Computed values

We ran EAM (force field) on PtNi4 (Immm) (remark: without LO-TO splitting) and found that its top optical phonon is 296 cm-1.
When FeNb6Sb2 (P-62m, #189) is calculated with HISS (remark: without LO-TO splitting), the top optical phonon is 267 cm-1.